Formula & Space group & System & Theory & Remark & Result \\
\hline
KPO2NH & R-3 & K 2p core level, reference: potassium, in space group 229 & DFT (r2SCAN) & - & binding energy from the valence band top 291.02 eV; binding energy shift -3.58 eV; initial state part of the shift -5.42 eV; screening part of the shift 1.84 eV \\
tetragonal Bi4Pd4Zr3 & I-42m & - & HSE06 with spin–orbit coupling & - & undoped Seebeck coefficient (300 K) -320 μV/K; undoped Seebeck coefficient (600 K) -155 μV/K; undoped Seebeck coefficient (900 K) -126 μV/K \\
NdPdGe2 & Cmcm & - & DFT (r2SCAN) & - & resistivity at 300 K (a) 24 μΩ cm; resistivity at 300 K (b) 58 μΩ cm; resistivity at 300 K (c) 26 μΩ cm \\
Pr2ZrS5 & Pnma & - & DFT (r2SCAN) & - & highest phonon frequency 347 cm-1; highest longitudinal phonon frequency at gamma 346 cm-1; mean phonon frequency 198 cm-1; Debye temperature of the mean phonon frequency 380 K; widest phonon gap 0 cm-1; zero point energy 36.9 meV/atom \\
orthorhombic YLu7O12 & I212121 & - & DFT (r2SCAN) & - & highest phonon frequency 625 cm-1; highest longitudinal phonon frequency at gamma 618 cm-1; mean phonon frequency 314 cm-1; Debye temperature of the mean phonon frequency 602 K; widest phonon gap 39 cm-1; zero point energy 58.4 meV/atom \\
rhombohedral FeC4O4·2H2O & R-3 & - & r2SCAN+U+rVV10 & - & isochoric specific heat at 298 K 0.940 J/(g K) \\
monoclinic Zn2Sr3P4 & C2/m & - & DFT (r2SCAN) & - & rms displacement at 298 K (Sr, a) 0.097 Å; rms displacement at 298 K (Sr, b) 0.094 Å; rms displacement at 298 K (Sr, c) 0.099 Å; rms displacement at 298 K (Zn, a) 0.098 Å; rms displacement at 298 K (Zn, b) 0.098 Å; rms displacement at 298 K (Zn, c) 0.099 Å \\
rhombohedral LaRbS2 & R-3m & at 300 K & r2SCAN+rVV10 & - & lattice thermal conductivity (a) 4.0 W/(m K); lattice thermal conductivity (b) 4.0 W/(m K); lattice thermal conductivity (c) 2.4 W/(m K) \\
MoCo2B4 & Immm & - & DFT (r2SCAN) & - & plasma energy (a) 3.8 eV; plasma energy (b) 4.6 eV; plasma energy (c) 3.3 eV \\
triclinic Zr4Sr4O11 & P1 & - & DFT (r2SCAN) & - & calculated band gap 0.59 eV \\
tetragonal Ga2CuAsTe2 & I-4m2 & at 600 K & r2SCAN+rVV10 & - & lattice thermal conductivity 6.1 W/(m K); isotopically pure lattice thermal conductivity 6.2 W/(m K); lattice thermal conductivity in 100 nm grains 3.6 W/(m K); lattice thermal diffusivity 3.8 mm²/s; isochoric heat capacity 1.61 MJ/(m³ K); heat capacity weighted anharmonic linewidth percent of frequency 2.0 \\
wurtzite MnO & P63mc & at 300 K & r2SCAN+U & - & lattice thermal conductivity within one 100 nm grain (a) 11 W/(m K); lattice thermal conductivity within one 100 nm grain (b) 11 W/(m K); lattice thermal conductivity within one 100 nm grain (c) 13 W/(m K) \\
4H-barium manganite & P63/mmc & - & r2SCAN+U & - & rms displacement at 298 K (Ba, c) 0.090 Å; rms displacement at 298 K (Ba, perpendicular to c) 0.070 Å; rms displacement at 298 K (Mn, c) 0.052 Å; rms displacement at 298 K (Mn, perpendicular to c) 0.057 Å; rms displacement at 298 K (O, c) 0.073 Å; rms displacement at 298 K (O, perpendicular to c) 0.076 Å \\
trigonal ZrNiTeO6 & P-31c & at 600 K & r2SCAN+U & - & frequency below which heat is carried in 100 nm grains (50%) 79 cm-1; frequency below which heat is carried in 100 nm grains (90%) 331 cm-1 \\
cubic Ga7Pt3 & Im-3m & electrons in the conduction band & HSE06 with spin–orbit coupling & - & Seebeck coefficient at 900 K (doping 1e+18 per cm³) -2 μV/K; Seebeck coefficient at 900 K (doping 1e+19 per cm³) -2 μV/K; Seebeck coefficient at 900 K (doping 1e+20 per cm³) -1 μV/K; Seebeck coefficient at 900 K (doping 1e+21 per cm³) 3 μV/K \\
trigonal TiMn2S6 & P-3m1 & - & r2SCAN+rVV10 & - & energy above hull 1 meV/atom; cohesive energy 4.40 eV/atom; density 3.47 g/cm³ \\
trigonal W3Se2S4 & P3m1 & positive charge carriers (holes) & r2SCAN with spin–orbit coupling & The undoped crystal's own electrons and holes change the coefficient by 10 μV/K or more up to 10¹⁹ per cm³ at 900 K, and the second set's often at heavier doping and lower temperature too. Those values hang on the gap, and on giving electrons and holes the same relaxation time. r2SCAN usually makes a gap too narrow. HSE06 gives these bands a gap of 1.06 eV & Seebeck coefficient at 900 K (doping 1e+18 per cm³) 140 μV/K; Seebeck coefficient at 900 K (doping 1e+19 per cm³) 361 μV/K; Seebeck coefficient at 900 K (doping 1e+20 per cm³) 190 μV/K; Seebeck coefficient at 900 K (doping 1e+21 per cm³) 91 μV/K \\
orthorhombic RbBiS4C4N4 & P21212 & - & DFT (r2SCAN) & - & mean on site force constant (Rb) 17 N/m; mean on site force constant (Bi) 125 N/m; mean on site force constant (C) 736 N/m; mean on site force constant (N) 558 N/m; mean on site force constant (S) 232 N/m \\
monoclinic arsenic(V) sulfide & C2/c & electrons in the conduction band & r2SCAN with spin–orbit coupling & - & Seebeck coefficient at 900 K (doping 1e+18 per cm³) -740 μV/K; Seebeck coefficient at 900 K (doping 1e+19 per cm³) -544 μV/K; Seebeck coefficient at 900 K (doping 1e+20 per cm³) -345 μV/K; Seebeck coefficient at 900 K (doping 1e+21 per cm³) -144 μV/K \\
cubic Ti4C3N & Pm-3m & - & DFT (r2SCAN) & - & mean phonon frequency (Ti) 296 cm-1; mean phonon frequency (C) 601 cm-1; mean phonon frequency (N) 518 cm-1 \\
orthorhombic MgBiO3 & Pnma & - & HSE06 with spin–orbit coupling & - & undoped conductivity over relaxation time (a, 300 K) 96 ×10¹⁸ per Ω m s; undoped conductivity over relaxation time (a, 600 K) 140 ×10¹⁸ per Ω m s; undoped conductivity over relaxation time (a, 900 K) 160 ×10¹⁸ per Ω m s; undoped conductivity over relaxation time (b, 300 K) 21 ×10¹⁸ per Ω m s; undoped conductivity over relaxation time (b, 600 K) 24 ×10¹⁸ per Ω m s; undoped conductivity over relaxation time (b, 900 K) 26 ×10¹⁸ per Ω m s \\
cubic Sc5CuTe8 & F-43m & - & r2SCAN+rVV10 & - & rms displacement along one axis at 298 K (Cu) 0.128 Å; rms displacement along one axis at 298 K (Sc) 0.116 Å; rms displacement along one axis at 298 K (Te) 0.113 Å \\
monoclinic NbS2Cl2 & C2/m & at 300 K & r2SCAN+rVV10 & - & median free path (heat carriers) 51 nm; median speed (heat carriers) 3.0 km/s; median lifetime (heat carriers) 15 ps \\
TbBi & Fm-3m & electrons & hybrid DFT (HSE06) & - & Seebeck coefficient at 600 K (doping 1e+18 per cm³) -9 μV/K; Seebeck coefficient at 600 K (doping 1e+19 per cm³) -9 μV/K; Seebeck coefficient at 600 K (doping 1e+20 per cm³) -10 μV/K; Seebeck coefficient at 600 K (doping 1e+21 per cm³) -16 μV/K \\
tetragonal ScCu2LaO2Se2 & P4mm & - & DFT (r2SCAN) & signs depend on the cell's orientation & electrons' part of the Pockels coefficient (r51) 1.78 pm/V; electrons' part of the Pockels coefficient (r13) 1.53 pm/V; electrons' part of the Pockels coefficient (r33) 0.33 pm/V \\
orthorhombic TaBi3O7 & C2221 & - & DFT (r2SCAN) & signs depend on the cell's orientation & second-harmonic coefficient (d14) -1.00 pm/V \\
monoclinic HfCu2Te2Se & C2/m & at 300 K & DFT (r2SCAN) & - & cubic forces at classical thermal displacements percent of harmonic 21; four phonon percent of heat carrying phonons scattering 7; tunnelling percent of conductivity 4 \\
AgAuTeS3 & P21/m & - & DFT (r2SCAN) & - & mean phonon frequency 174 cm-1; Debye temperature of the mean phonon frequency 334 K; widest phonon gap 22 cm-1; zero point energy 32.4 meV/atom; isochoric specific heat at 298 K 0.262 J/(g K) \\
tetragonal AlMg2CuSe4 & I-42m & - & DFT (r2SCAN) & - & refractive indices for light polarised (across c) 2.345; refractive indices for light polarised (along c) 2.280 \\
monoclinic TaBiF8 & P21/m & electrons in the conduction band & HSE06 with spin–orbit coupling & - & highest power factor over relaxation time (300 K) 8.1 ×10¹⁰ W/(m K² s); highest power factor over relaxation time (600 K) 12 ×10¹⁰ W/(m K² s); highest power factor over relaxation time (900 K) 13 ×10¹⁰ W/(m K² s) \\
CuAl2AsSe2 & I-4m2 & - & DFT (r2SCAN) & - & electronic permittivity 7.35; ionic permittivity 2.02; refractive index 2.71; birefringence 0.048; reflectance below the gap 0.213; electronic polarisability 21.4 Å³ per formula unit \\
CuAl5Se8 & F-43m & - & DFT (r2SCAN) & - & isochoric specific heat at 298 K 0.386 J/(g K) \\